Interstitial Si in β-Si3N4 [P63/m] was studied in DFT-HSE06, where its transition level above valence band (+3/+2) equals 0.26 eV, its transition level below conduction band (+3/+2) equals 5.51 eV, its transition level above valence band (+2/+1) equals 2.08 eV, its transition level below conduction band (+2/+1) equals 3.69 eV, its transition level above valence band (+1/0) equals 3.80 eV and its transition level below conduction band (+1/0) equals 1.97 eV.
Within DFT-HSE06, Ca vacancy in SrCaSi [Pnma] is found to have a transition level above valence band (+4/+3) of 0.08 eV, a transition level below conduction band (+4/+3) of 0.78 eV, a transition level above valence band (+3/+2) of 0.25 eV, a transition level below conduction band (+3/+2) of 0.61 eV, a transition level above valence band (+2/-2) of 0.28 eV and a transition level below conduction band (+2/-2) of 0.58 eV.
Within DFT-HSE06, F on Se's site in SrLaAsSe [R3m] is found to have a transition level above valence band (+1/0) of 1.35 eV and a transition level below conduction band (+1/0) of 0.02 eV.
Within DFT-HSE06, interstitial Bi in TlBiTe2 [R-3m] (remark: further charges may be stable) is found to have a transition level above valence band (+3/+2) of 0.33 eV, a transition level below conduction band (+3/+2) of 0.33 eV, a transition level above valence band (+2/+1) of 0.38 eV, a transition level below conduction band (+2/+1) of 0.29 eV, a transition level above valence band (+1/-1) of 0.54 eV and a transition level below conduction band (+1/-1) of 0.12 eV.